With DFT (PBEsol), we obtain for Ga$_3$AlPAs$_3$ (space group #25) (remark: without LO-TO splitting) a highest phonon wavenumber at q = 0 (without LO–TO splitting) of 414 cm-1.
Calculations on Al$_4$P$_3$N (space group #221) with DFT (PBEsol) yield an average volume per atom of 14 Å³/atom.
Calculations on BaTa$_2$S$_6$ (space group #162) with HSE12s yield a calculated minimum direct band gap of 2.388 eV, an orientationally averaged effective hole mass (harmonic average) of 0.656 m_0, a shear modulus (VRH average) of 13.63 GPa, an E$_{VRH}$ of 36.91 GPa, an elastic constant C$_{11}$ of 95.86 GPa and an elastic constant C$_{12}$ of 52.44 GPa.
Calculations on V$_2$Cr$_3$ (space group #139) (-0.5% biaxial strain in the (110) plane) with r2SCAN meta-GGA yield a mean density of states in a window of roughly ±0.2 eV centred on E$_F$ of 0.639 states/eV per atom, a ΔE vs. the undeformed cell of 0.612 meV atom⁻¹ and a half-trace of the in-plane stress tensor (compression negative) of -1.652 GPa.
Calculations on AlZrSiN (space group #186) with MACE-MPA-0 (machine-learned potential) (remark: doubtful: it relaxed to a cell whose proportions differ from the given one's by over 8%) yield an average volume per atom of 14 Å³/atom.
With r2SCAN meta-GGA, we obtain for In$_6$AsP$_2$Sb$_3$ (space group #12) an average volume per atom of 25 Å³/atom.
With r2SCAN meta-GGA, we obtain for RbMgRhCl$_6$ (space group #149) an E$_f$ of -1.6 eV atom⁻¹.
Calculations on Ir$_2$RhAl$_3$ (space group #65) (-2% biaxial strain in the (001) plane) with r2SCAN meta-GGA yield a lowest ω$_{opt}$(Γ) (< 0 if imaginary) of 113.8 cm-1.
With DFT (PBEsol), we obtain for InAl$_3$N$_2$P$_2$ (space group #156) (on the lattice of GaAl3N2P2) a calculated band gap E$_g$ of 0.0 eV.
With r2SCAN meta-GGA, we obtain for TiTaAgC (space group R3m) (remark: doubtful) a phonon-limited basal-plane resistivity at room temperature of 36.37 μΩ cm, a c-axis resistivity due to electron-phonon scattering at room temperature of 67.31 μΩ cm, an electron-phonon coupling constant λ of 0.210 and an electron mean free path at room temperature of 11.74 nm.
With HSE06 hybrid DFT, we obtain for In$_2$Al$_5$Sb$_4$As$_3$ (space group #160) a calculated minimum direct band gap of 1.044 eV.
Calculations on ZrTiW$_2$N$_2$ (space group #38) with HSE06 hybrid DFT yield an average volume per atom of 13 Å³/atom.